Simulation summary

crystal	symmetry	method	remark	result
AgMg2InSe4	I-42m, no. 121	r2SCAN+rVV10	-	vibrational free energy (50 K) 28 meV/atom; vibrational free energy (100 K) 22 meV/atom; vibrational free energy (200 K) -1 meV/atom; vibrational free energy (298 K) -36 meV/atom; vibrational free energy (600 K) -184 meV/atom; vibrational free energy (1000 K) -441 meV/atom
Al2(CN2)3	R-3c, no. 167	DFT (r2SCAN)	-	electron Frohlich coupling 2.16; electron polaron binding 188 meV; electron polaron mass 1.5 m_e; hole Frohlich coupling 3.95; hole polaron binding 355 meV; hole polaron mass 7.5 m_e
Bi5CuS8	C2, no. 5	DFT (r2SCAN)	-	elastic constant (C11) 73.4 GPa; elastic constant (C12) 36.4 GPa; elastic constant (C13) 33.6 GPa; elastic constant (C22) 87.3 GPa; elastic constant (C23) 21.9 GPa; elastic constant (C33) 65.2 GPa
C2H2O4Pb	P2_12_12_1, no. 19	r2SCAN and r2SCAN+rVV10	signs depend on the cell's orientation	electrons' part of the Pockels coefficient (r63) -0.05 pm/V; electrons' part of the Pockels coefficient (r52) -0.05 pm/V; electrons' part of the Pockels coefficient (r41) -0.05 pm/V